Within r2SCAN+rVV10, Cl-covered Au(100) at a coverage of 8.9 Cl atoms/nm², starting from the clean surface (1.34 nm² slab cell) (remark: a rebuilt layer, which a real surface needn't reach) is found to have a q_Au from Bader analysis before modification, averaged over surface Au that will bond to 1 added Cl of -0.05 e, an average Bader charge on surface Au atoms with 1 added Cl, after surface modification of 0.18 e, an initial mean bond distance to back-bonded Au neighbors, intact bonds, for surface Au that takes up 1 added Cl of 2.891 Å and a post-modification average Au–Au back-bond distance (unbroken bonds) at surface Au sites with 1 added Cl of 2.903 Å. pristine p(2×2)-reconstructed Si0.5Ge0.5(100) slab with tilted dimers after Cl adsorption at 4.9 per nm² (1.23 nm² slab cell) was studied in r2SCAN+rVV10 (remark: one random arrangement of the alloy), where its q_Si from Bader analysis before modification, averaged over surface Si that will bond to 1 added Cl equals 0.03 e, its average Bader charge on surface Si atoms with 1 added Cl, after surface modification equals 0.86 e, its average length of intact back bonds to Ge and Si before modification, for surface Si that bonds to 1 added Cl equals 2.382 Å and its mean back-bond length after the modification step for surface silicon bearing 1 added Cl (intact bonds to germanium and silicon only) equals 2.412 Å. initially bare Ag(100), after adsorbing 12.0 F per nm² (1.33 nm² cell) was studied in r2SCAN+rVV10 (remark: a rebuilt layer, which a real surface needn't reach), where its q_Ag from Bader analysis before modification, averaged over surface Ag that will bond to 1 added F equals 0.02 e, its average Bader charge on surface Ag atoms with 1 added F, after surface modification equals 0.16 e, its initial mean bond distance to back-bonded Ag neighbors, intact bonds, for surface Ag that takes up 1 added F equals 2.877 Å and its post-modification average Ag–Ag back-bond distance (unbroken bonds) at surface Ag sites with 1 added F equals 2.882 Å. Ir(111), with a quarter layer of O in fcc hollows (2×2), after adsorbing 3.9 F per nm² (1.02 nm² cell) was studied in r2SCAN+rVV10, where its q_Ir from Bader analysis before modification, averaged over surface Ir that will bond to 1 added F equals -0.06 e, its average Bader charge on surface Ir atoms with 1 added F, after surface modification equals 0.35 e, its initial mean bond distance to back-bonded Ir neighbors, intact bonds, for surface Ir that takes up 1 added F equals 2.702 Å and its post-modification average Ir–Ir back-bond distance (unbroken bonds) at surface Ir sites with 1 added F equals 2.708 Å. Within r2SCAN+rVV10, HBr-dosed m-WO3(001), initially clean, at an uptake of 1.8 HBr nm⁻² (1.08 nm² slab cell) is found to have a q_W from Bader analysis before modification, averaged over surface W that will bond to 1 added Br of 3.12 e, an average Bader charge on surface W atoms with 1 added Br, after surface modification of 3.04 e, an initial mean bond distance to back-bonded O neighbors, intact bonds, for surface W that takes up 1 added Br of 1.929 Å and a mean interatomic distance along intact W–O back bonds in the modified surface, for surface W binding 1 added Br of 1.907 Å. Within r2SCAN+rVV10, initially bare hexagonal La2O3(0001), after replacing 7.5 O per nm² by 2 F each (1.20 nm² cell) (remark: a rebuilt layer, which a real surface needn't reach) is found to have a q_La from Bader analysis before modification, averaged over surface La that will bond to 3 added F of 2.08 e, an average Bader charge on surface La atoms with 3 added F, after surface modification of 2.18 e, an initial mean bond distance to back-bonded O neighbors, intact bonds, for surface La that takes up 3 added F of 2.407 Å and a mean interatomic distance along intact La–O back bonds in the modified surface, for surface La binding 3 added F of 2.416 Å. Within r2SCAN+rVV10, F-terminated bixbyite Y2O3(111) (fluorinated, 3.1 bridging F nm⁻²) with an additional 0.5 HF nm⁻² adsorbed (1.94 nm² slab cell) is found to have a q_Y from Bader analysis before modification, averaged over surface Y that will bond to 1 added F of 2.22 e, an average Bader charge on surface Y atoms with 1 added F, after surface modification of 2.25 e, a bond distance before modification, averaged over the intact back bonds to the F and O neighbors of surface Y that goes on to bind 1 added F of 2.282 Å and a ⟨d⟩ after modification (intact back bonds to F and O, surface Y with 1 added F) of 2.318 Å. fluorine-modified α-Al2O3(1-102) (4.1 O/nm² of the bare surface replaced, each by 2 F) (1.22 nm² slab cell) was studied in r2SCAN+rVV10 (remark: a rebuilt layer, which a real surface needn't reach), where its q_Al from Bader analysis before modification, averaged over surface Al that will bond to 1 added F equals 2.58 e, its average Bader charge on surface Al atoms with 1 added F, after surface modification equals 2.60 e, its initial mean bond distance to back-bonded O neighbors, intact bonds, for surface Al that takes up 1 added F equals 1.901 Å and its mean interatomic distance along intact Al–O back bonds in the modified surface, for surface Al binding 1 added F equals 1.901 Å. Within r2SCAN+rVV10, GaAs(110) slab, initially bare, with O surface coverage of 17.7 atoms per square nanometre (1.35 nm² slab cell) (remark: a rebuilt layer, which a real surface needn't reach) is found to have a q_As from Bader analysis before modification, averaged over surface As that will bond to 1 added O of -0.76 e and an average Bader charge on surface As atoms with 1 added O, after surface modification of 0.90 e. Within r2SCAN+rVV10, β-phase Si3N4(0001) with 6.0 OH and 6.0 NH per nm² and 2.7 HCl per nm² adsorbed on it (1.50 nm² slab cell) (remark: a rebuilt layer, which a real surface needn't reach; the starting surface has a lower form) is found to have a mean Bader charge before the modification, lifted surface Si bonded to 2 Cl of the added atoms of 3.25 e and a mean Bader charge after the modification, lifted surface Si bonded to 2 Cl of the added atoms of 3.21 e. Within r2SCAN+rVV10, initially bare α-quartz SiO2(0001), closed by siloxane bridges, after replacing 4.9 O per nm² by S (1.44 nm² slab cell) is found to have a q_Si from Bader analysis before modification, averaged over surface Si that will bond to 1 added S of 3.35 e, an average Bader charge on surface Si atoms with 1 added S, after surface modification of 3.23 e, an initial mean bond distance to back-bonded O neighbors, intact bonds, for surface Si that takes up 1 added S of 1.612 Å and a mean interatomic distance along intact Si–O back bonds in the modified surface, for surface Si binding 1 added S of 1.621 Å. Within r2SCAN+rVV10, initially clean amorphous InGaZnO4 with 7.7 O atoms per nm² replaced by S (1.16 nm² slab cell) (remark: a rebuilt layer, which a real surface needn't reach; one patch of a glass that a learned potential made; the slab may be too thin) is found to have a mean Bader charge before the modification, lifted surface Ga bonded to 2 S of the added atoms of 1.89 e, a mean Bader charge after the modification, lifted surface Ga bonded to 2 S of the added atoms of 1.44 e, an average length of the intact Ga–O back bonds before surface modification (lifted surface Ga bonded to 2 added S) of 1.923 Å and a final mean length of the Ga–O back bonds that survive modification, for surface Ga lifted and bonded to 2 added S of 1.789 Å. initially clean Si(111)-(2×2) adatom–rest-atom surface after adsorption of 5.2 I atoms per nm² (1.53 nm² slab cell) was studied in r2SCAN+rVV10 (remark: a rebuilt layer, which a real surface needn't reach), where its q_Si from Bader analysis before modification, averaged over surface Si that will bond to 1 added I equals 0.05 e, its average Bader charge on surface Si atoms with 1 added I, after surface modification equals 0.39 e, its initial mean bond distance to back-bonded Si neighbors, intact bonds, for surface Si that takes up 1 added I equals 2.399 Å and its post-modification average Si–Si back-bond distance (unbroken bonds) at surface Si sites with 1 added I equals 2.393 Å. Within r2SCAN+rVV10, GaN(0001), with three F for every four top Ga atoms, after adsorbing 5.7 HF per nm² (1.05 nm² cell) (remark: a rebuilt layer, which a real surface needn't reach; the polar slab has an unscreened field) is found to have a q_Ga from Bader analysis before modification, averaged over surface Ga that will bond to 1 added F of 1.77 e, an average Bader charge on surface Ga atoms with 1 added F, after surface modification of 1.82 e, a bond distance before modification, averaged over the intact back bonds to the F and N neighbors of surface Ga that goes on to bind 1 added F of 1.960 Å and a ⟨d⟩ after modification (intact back bonds to F and N, surface Ga with 1 added F) of 1.988 Å. Within r2SCAN+rVV10, O-covered Ta(110) at a coverage of 13.0 O atoms/nm², starting from the clean surface (0.92 nm² slab cell) is found to have a q_Ta from Bader analysis before modification, averaged over surface Ta that will bond to 2 added O of -0.12 e, an average Bader charge on surface Ta atoms with 2 added O, after surface modification of 0.86 e, an initial mean bond distance to back-bonded Ta neighbors, intact bonds, for surface Ta that takes up 2 added O of 2.825 Å and a post-modification average Ta–Ta back-bond distance (unbroken bonds) at surface Ta sites with 2 added O of 2.849 Å. Within r2SCAN+rVV10, initially clean rutile GeO2(110) with 1.9 adsorbed HCl molecules per nm² (1.07 nm² slab cell) (remark: sensitive to the slab's thickness) is found to have a q_O from Bader analysis before modification, averaged over surface O that will bond to 1 added H of -1.23 e, an average Bader charge on surface O atoms with 1 added H, after surface modification of -1.25 e, an initial mean bond distance to back-bonded Ge neighbors, intact bonds, for surface O that takes up 1 added H of 1.787 Å and a mean interatomic distance along intact O–Ge back bonds in the modified surface, for surface O binding 1 added H of 1.922 Å. the originally bare (010) face of alpha-MoO3 after uptake of 3.1 HCl molecules per square nanometer (1.29 nm² slab cell) was studied in r2SCAN+rVV10 (remark: a rebuilt layer, which a real surface needn't reach; the slab may be too thin), where its mean Bader charge before the modification, lifted surface O bonded to 2 H of the added atoms equals -0.96 e, its mean Bader charge after the modification, lifted surface O bonded to 2 H of the added atoms equals -1.20 e, its average length of the intact O–Mo back bonds before surface modification (lifted surface O bonded to 2 added H) equals 1.750 Å and its final mean length of the O–Mo back bonds that survive modification, for surface O lifted and bonded to 2 added H equals 2.184 Å. Within r2SCAN+rVV10, (001)-oriented anatase-phase TiO2 with HBr adsorbed on its previously bare surface at an areal density of 0.8 nm⁻² (1.28 nm² slab cell) (remark: a rebuilt layer, which a real surface needn't reach; the starting surface has a lower form) is found to have a q_O from Bader analysis before modification, averaged over surface O that will bond to 1 added H of -1.10 e, an average Bader charge on surface O atoms with 1 added H, after surface modification of -1.13 e, an initial mean bond distance to back-bonded Ti neighbors, intact bonds, for surface O that takes up 1 added H of 2.195 Å and a mean interatomic distance along intact O–Ti back bonds in the modified surface, for surface O binding 1 added H of 1.796 Å. initially bare MgO(100), after replacing 5.7 O per nm² by S (1.41 nm² cell) was studied in r2SCAN+rVV10 (remark: a rebuilt layer, which a real surface needn't reach), where its q_Mg from Bader analysis before modification, averaged over surface Mg that will bond to 1 added S equals 1.74 e, its average Bader charge on surface Mg atoms with 1 added S, after surface modification equals 1.73 e, its initial mean bond distance to back-bonded O neighbors, intact bonds, for surface Mg that takes up 1 added S equals 2.096 Å and its mean interatomic distance along intact Mg–O back bonds in the modified surface, for surface Mg binding 1 added S equals 2.083 Å. Within r2SCAN+rVV10, InP(110) slab, initially bare, with H surface coverage of 10.9 atoms per square nanometre (1.47 nm² slab cell) (remark: a rebuilt layer, which a real surface needn't reach) is found to have a mean Bader charge before the modification, lifted surface P bonded to 3 H of the added atoms of -0.82 e, a mean Bader charge after the modification, lifted surface P bonded to 3 H of the added atoms of 1.59 e, an average length of the intact P–In back bonds before surface modification (lifted surface P bonded to 3 added H) of 2.509 Å and a final mean length of the P–In back bonds that survive modification, for surface P lifted and bonded to 3 added H of 2.723 Å. Ge(111) terminated with 1 ML H (one per top Ge atom) and carrying an extra 4.8 H/nm² (1.25 nm² slab cell) was studied in r2SCAN+rVV10 (remark: a rebuilt layer, which a real surface needn't reach), where its q_Ge from Bader analysis before modification, averaged over surface Ge that will bond to 1 added H equals 0.21 e, its average Bader charge on surface Ge atoms with 1 added H, after surface modification equals 0.52 e, its initial mean bond distance to back-bonded Ge neighbors, intact bonds, for surface Ge that takes up 1 added H equals 2.443 Å and its post-modification average Ge–Ge back-bond distance (unbroken bonds) at surface Ge sites with 1 added H equals 2.428 Å. a rearranged form of bare C54-TiSi2(001), after adsorbing 15.3 F per nm² (1.57 nm² cell) was studied in r2SCAN+rVV10 (remark: a rebuilt layer, which a real surface needn't reach), where its mean Bader charge before the modification, lifted surface Si bonded to 5 F of the added atoms equals -0.66 e and its mean Bader charge after the modification, lifted surface Si bonded to 5 F of the added atoms equals 3.40 e. Cl-covered Co(0001) at a coverage of 14.3 Cl atoms/nm², starting from the clean surface (0.63 nm² slab cell) was studied in r2SCAN+rVV10 (remark: a rebuilt layer, which a real surface needn't reach), where its q_Co from Bader analysis before modification, averaged over surface Co that will bond to 1 added Cl equals -0.02 e, its average Bader charge on surface Co atoms with 1 added Cl, after surface modification equals 0.23 e, its initial mean bond distance to back-bonded Co neighbors, intact bonds, for surface Co that takes up 1 added Cl equals 2.441 Å and its post-modification average Co–Co back-bond distance (unbroken bonds) at surface Co sites with 1 added Cl equals 2.455 Å.